Computed values

r2SCAN+rVV10 gives NF3 [P213, no. 198] a calculated band gap Eg of 7.53 eV.